| Crystal | Space group | System | Functional | Density of states N(E) averaged over approximately E<sub>F</sub> ± 0.2 eV [states/eV per atom] | Spin polarization around the Fermi energy [%] | Highest spin magnetic moment among all atomic sites [μ_B] |
|---|---|---|---|---|---|---|
| YMnSiN | P4/nmm | (100) surface, 3.6 Å film | PBEsol | 0.696 | -4.68 | 0.434 |